| crystal | case | method | remark | result |
|---|---|---|---|---|
| amorphous-phase In2O3 | In atom (with a share of the trapped electrons; neighbours O at 2.09, 2.12, 2.27 and 2.38 Å; nearest metal In at 3.05 Å; 1.94 Å from the defect) at an O vacancy holding one H (charge -1; as H on metal; the missing O was bonded to 4 In; nearest metals In at 1.9 Å, In at 2.2 Å, In at 2.4 Å, In at 2.4 Å and In at 3.4 Å) | LAK on r2SCAN geometries | such values missed their lab check, which had only other elements; a learned potential made the glass; it may ionize in a larger cell; metals trap two of the electrons, and in HSE06 such forms are almost never as stable as charge +1; includes a lasting rearrangement of the glass; the sign means little, as η is near 1 | ¹¹⁵In NQCC (C_Q) -178 MHz; ηQ 0.95 |
| amorphous phase of In-Ga-Zn-O with 10:1:1 cation stoichiometry | In atom (bonded to 5 O at 2.08 to 2.15 Å), no defects, quench #5 | HSE06 on r2SCAN geometries | such values missed their lab check, which had only other elements; a learned potential made the glass | ¹¹⁵In NQCC (C_Q) 166 MHz |
| amorphous phase of In-Ga-Zn-O with 4:2:3 cation stoichiometry | In atom (bonded to 6 O; 3.83 Å from the defect) at an O vacancy (charge 0; the missing O was bonded to 2 In and 1 Zn; nearest metals In at 1.8 Å, Zn at 2.0 Å, In at 2.1 Å, In at 3.5 Å and Ga at 3.5 Å) | r2SCAN meta-GGA | such values missed their lab check, which had only other elements; a learned potential made the glass; the sign means little, as η is near 1 | ¹¹⁵In NQCC (C_Q) -82 MHz; ηQ 0.96 |
| a-In-Zn-O (cation ratio In:Zn = 1:2) | In atom (bonded to 5 O at 2.10 to 2.25 Å), no defects, quench #4 | r2SCAN meta-GGA | such values missed their lab check, which had only other elements; a learned potential made the glass | ¹¹⁵In NQCC (C_Q) 100 MHz; ηQ 0.81 |
| amorphous In-Ga oxide (In:Ga = 2:1) | In atom (bonded to 6 O; 3.78 Å from the defect) at an O vacancy (charge 0; the missing O was bonded to 1 In and 2 Ga; nearest metals Ga at 1.7 Å, Ga at 2.0 Å, In at 2.4 Å, In at 2.9 Å and Ga at 3.7 Å) | LAK on r2SCAN geometries | such values missed their lab check, which had only other elements; a learned potential made the glass; it may ionize in a larger cell | ¹¹⁵In NQCC (C_Q) 216 MHz |
| amorphous In-Ga-Zn oxide (In:Ga:Zn = 4:1:1) | In atom (bonded to 6 O; 3.72 Å from the defect) at interstitial H (charge -1; as H on metal; nearest metals Zn at 1.6 Å, In at 1.9 Å, Ga at 2.8 Å, In at 2.9 Å and Ga at 3.0 Å) | LAK on r2SCAN geometries | such values missed their lab check, which had only other elements; a learned potential made the glass; usually not the lowest form at this charge; includes a lasting rearrangement of the glass | ¹¹⁵In NQCC (C_Q) 111 MHz |
| a-In-Ga-O (cation ratio In:Ga = 1:1) | In atom (bonded to 5 O; to 6 O without the defect; 2.25 Å from the defect) at an O vacancy (charge 0; the missing O was bonded to 2 In and 1 Ga; nearest metals Ga at 1.6 Å, In at 2.0 Å, In at 2.3 Å, In at 3.6 Å and In at 3.7 Å) | LAK on r2SCAN geometries | such values missed their lab check, which had only other elements; a learned potential made the glass | ¹¹⁵In NQCC (C_Q) -319 MHz |
| amorphous In-Zn oxide (In:Zn = 2:1) | In atom (bonded to 6 O; 2.49 Å from the defect) at an O vacancy holding one H (charge -1; as H on metal; the missing O was bonded to 3 In and 1 Zn; nearest metals In at 1.9 Å, In at 2.1 Å, In at 2.6 Å, Zn at 2.7 Å and In at 2.9 Å) | LAK on r2SCAN geometries | such values missed their lab check, which had only other elements; a learned potential made the glass; it may ionize in a larger cell; metals trap two of the electrons, and in HSE06 such forms are almost never as stable as charge +1 | ¹¹⁵In NQCC (C_Q) -199 MHz |
| a-In-Zn-O (cation ratio In:Zn = 5:1) | In atom (bonded to 5 O; to 6 O without the defect; 3.30 Å from the defect) at interstitial H (charge -1; as H on metal; nearest metals Zn at 1.7 Å, In at 2.2 Å, In at 2.4 Å, Zn at 3.1 Å and In at 3.1 Å) | LAK on r2SCAN geometries | such values missed their lab check, which had only other elements; a learned potential made the glass; usually not the lowest form at this charge; includes a lasting rearrangement of the glass; the sign means little, as η is near 1 | ¹¹⁵In NQCC (C_Q) -240 MHz |
| a-In-Ga-O (cation ratio In:Ga = 3:1) | In atom (bonded to 5 O; to 6 O without the defect; 2.88 Å from the defect) at interstitial H (charge -1; as H on metal; nearest metals In at 1.8 Å, In at 1.9 Å, In at 2.9 Å, In at 3.2 Å and In at 3.3 Å) | r2SCAN meta-GGA | such values missed their lab check, which had only other elements; a learned potential made the glass; usually not the lowest form at this charge | ¹¹⁵In NQCC (C_Q) -198 MHz; ηQ 0.86 |
| amorphous phase of In-Ga-Zn-O with 3:2:1 cation stoichiometry | In atom (bonded to 6 O; 3.57 Å from the defect) at an O vacancy holding one H (charge -1; as H on metal; the missing O was bonded to 1 In, 1 Ga and 1 Zn; nearest metals In at 1.7 Å, Ga at 1.8 Å, Ga at 2.7 Å, Ga at 3.1 Å and In at 3.7 Å) | LAK on r2SCAN geometries | such values missed their lab check, which had only other elements; a learned potential made the glass; metals trap two of the electrons, and in HSE06 such forms are almost never as stable as charge +1; includes a lasting rearrangement of the glass | ¹¹⁵In NQCC (C_Q) 292 MHz |
| a-In-Zn-O (cation ratio In:Zn = 1:1) | In atom (bonded to 6 O; 3.55 Å from the defect) at an O vacancy holding two H (charge 0; as two H on metals; the missing O was bonded to 2 In and 2 Zn; nearest metals Zn at 2.0 Å, In at 2.1 Å, Zn at 2.5 Å, In at 2.7 Å and In at 3.4 Å) | r2SCAN meta-GGA | such values missed their lab check, which had only other elements; a learned potential made the glass; the structure isn't a minimum in HSE06 | ¹¹⁵In NQCC (C_Q) -105 MHz; ηQ 0.27 |
| amorphous In-Ga-Zn oxide (In:Ga:Zn = 3:1:1) | In atom (bonded to 6 O; 3.49 Å from the defect) at an O vacancy holding one H (charge +1; as H on metal; the missing O was bonded to 1 In and 2 Ga; nearest metals Ga at 1.9 Å, Ga at 2.2 Å, In at 2.8 Å, In at 3.4 Å and In at 3.5 Å) | HSE06 on r2SCAN geometries | such values missed their lab check, which had only other elements; a learned potential made the glass | ¹¹⁵In NQCC (C_Q) 170 MHz |
| amorphous phase of In-Ga-Zn-O with 5:1:3 cation stoichiometry | In atom (bonded to 6 O at 2.12 to 2.31 Å), no defects, quench #6 | r2SCAN meta-GGA | such values missed their lab check, which had only other elements; a learned potential made the glass; the sign means little, as η is near 1 | ¹¹⁵In NQCC (C_Q) 181 MHz; ηQ 0.99 |
| amorphous In-Ga-Zn oxide (In:Ga:Zn = 2:3:1) | In atom (bonded to 6 O at 2.12 to 2.30 Å), defect-free, quenched sample 6 | r2SCAN meta-GGA | such values missed their lab check, which had only other elements; a learned potential made the glass | ¹¹⁵In NQCC (C_Q) 159 MHz; ηQ 0.84 |
| InGaZnO4 quenched into the amorphous state at 3 K ps⁻¹ | In atom (with a share of the trapped electrons; neighbours O at 2.05, 2.20 and 2.29 Å; H at 1.79 Å; nearest metal In at 2.85 Å; 1.79 Å from the defect) at an O vacancy with one H 2.9 Å away (charge -1; as H on metal; the missing O was bonded to 3 In; the metals nearest to the vacant site are In at 1.9 Å, In at 1.9 Å, In at 2.0 Å, Zn at 2.9 Å and Ga at 3.5 Å) | r2SCAN meta-GGA | such values missed their lab check, which had only other elements; a learned potential made the glass; metals trap two of the electrons, and in HSE06 such forms are almost never as stable as charge +1; includes a lasting rearrangement of the glass | ¹¹⁵In NQCC (C_Q) 208 MHz; ηQ 0.71 |
| amorphous phase of In-Ga-Zn-O with 2:1:3 cation stoichiometry | In atom (bonded to 5 O at 2.06 to 2.21 Å), no defects, quench #7 | r2SCAN meta-GGA | such values missed their lab check, which had only other elements; a learned potential made the glass; the sign means little, as η is near 1 | ¹¹⁵In NQCC (C_Q) -201 MHz; ηQ 0.98 |
| amorphous phase of In-Ga-Zn-O with 5:1:6 cation stoichiometry | In atom (bonded to 6 O; 3.73 Å from the defect) at an O vacancy (charge +2; the missing O was bonded to 3 In; nearest metals In at 2.1 Å, In at 2.3 Å, In at 2.4 Å, In at 3.0 Å and In at 3.2 Å) | LAK on r2SCAN geometries | such values missed their lab check, which had only other elements; a learned potential made the glass | ¹¹⁵In NQCC (C_Q) -315 MHz |
| amorphous In-Ga-Zn oxide (In:Ga:Zn = 3:1:2) | In atom (bonded to 6 O; 3.58 Å from the defect) at an O vacancy with one H 2.3 Å away (charge -1; as H on metal; the missing O was bonded to 3 In and 1 Ga; the metals nearest to the vacant site are Ga at 1.8 Å, In at 2.1 Å, In at 2.3 Å, In at 2.7 Å and Zn at 3.0 Å) | r2SCAN meta-GGA | such values missed their lab check, which had only other elements; a learned potential made the glass; the structure isn't a minimum in HSE06; it may ionize in a larger cell; metals trap two of the electrons, and in HSE06 such forms are almost never as stable as charge +1 | ¹¹⁵In NQCC (C_Q) 208 MHz; ηQ 0.85 |
| amorphous In-Ga oxide (In:Ga = 1:2) | In atom (bonded to 5 O at 2.09 to 2.29 Å), defect-free, quenched sample 4 | r2SCAN meta-GGA | such values missed their lab check, which had only other elements; a learned potential made the glass | ¹¹⁵In NQCC (C_Q) -252 MHz; ηQ 0.41 |
| amorphous phase of In-Ga-Zn-O with 2:1:1 cation stoichiometry | In atom (with a share of the trapped electrons; neighbours O at 2.12, 2.14, 2.16 and 2.45 Å; nearest metal Zn at 2.75 Å; 3.15 Å from the defect) at interstitial H (charge -1; as a hydroxyl; nearest metals Zn at 2.4 Å, Zn at 2.4 Å, Ga at 2.8 Å, In at 2.9 Å and Ga at 3.0 Å) | r2SCAN meta-GGA | such values missed their lab check, which had only other elements; a learned potential made the glass; it may ionize in a larger cell; metals trap two of the electrons, and in HSE06 such forms are almost never as stable as charge +1; the sign means little, as η is near 1 | ¹¹⁵In NQCC (C_Q) 264 MHz; ηQ 0.96 |